{"compound": "gaseous MoCl3(OEt)⁺", "system": "doublet, cation of: trichloro(ethoxo)molybdenum", "method": "ωB97X-D3(BJ)", "largest Cl-Mo-O angle [degrees]": 117}